DFT results

r2SCAN+rVV10 run on Cs3Cd2InBr8 in P-3m1 finished: CBM effective mass = 0.50 m0
r2SCAN+rVV10 run on K2Ag2TiTe4 in C222, No. 21 finished: CBM effective mass = 0.96 m0
r2SCAN meta-GGA run on RuO2F in Pnna, No. 52 finished: CBM effective mass = 6.30 m0
r2SCAN meta-GGA run on KTeO2F in P21/c, No. 14 finished: CBM effective mass = 5.20 m0
r2SCAN meta-GGA run on Mg2OsH6 in Fm-3m finished: CBM effective mass = 0.74 m0
r2SCAN meta-GGA run on SrDy2S4 in Pnma, No. 62 finished: CBM effective mass = 0.54 m0
r2SCAN meta-GGA run on cuspidine-type Nd4Al2O9 finished: CBM effective mass = 0.55 m0
r2SCAN+rVV10 run on C4H9NO4S in Pc finished: CBM effective mass = 2.80 m0
r2SCAN+rVV10 run on HgC4N2H4Br2 in Imma, No. 74 finished: CBM effective mass = 2.80 m0
r2SCAN+rVV10 run on BaMgGeS4 in Fdd2, No. 43 finished: CBM effective mass = 1.20 m0
r2SCAN+rVV10 run on KAg2InCl6 in R3, No. 146 finished: CBM effective mass = 0.45 m0
r2SCAN+rVV10 run on Rb4GeSiS6 in Cm finished: CBM effective mass = 1.30 m0
r2SCAN+rVV10 run on C20H16Cl6N4O4 in P-1 finished: CBM effective mass = 3.20 m0
r2SCAN meta-GGA run on SrPa2PuO8 in I-4m2, No. 119 finished: CBM effective mass = 5.80 m0
r2SCAN+rVV10 run on Sr2CaAl2As4 in C2/m, No. 12 finished: CBM effective mass = 0.29 m0
HSE06 hybrid DFT run on post-perovskite calcium iridate finished: CBM effective mass = 4.00 m0
r2SCAN+rVV10 run on Ca3SnSe4 in Cmmm finished: CBM effective mass = 0.45 m0
r2SCAN meta-GGA run on Pr2SbO5F in P21/c finished: CBM effective mass = 0.76 m0
r2SCAN+rVV10 run on Zn2AsBr in I-42d, No. 122 finished: CBM effective mass = 0.15 m0
r2SCAN+U run on BiCoVO5 in P-1, No. 2 finished: CBM effective mass = 5.20 m0
r2SCAN meta-GGA run on La2SnF8 in C2/m finished: CBM effective mass = 3.90 m0
r2SCAN meta-GGA run on FrY(CO3)2 in C2/c finished: CBM effective mass = 1.10 m0
r2SCAN+rVV10 run on NaSrTaS4 in P21/m finished: CBM effective mass = 1.10 m0
r2SCAN+rVV10 run on CsPbInBr6 in P312, No. 149 finished: CBM effective mass = 1.10 m0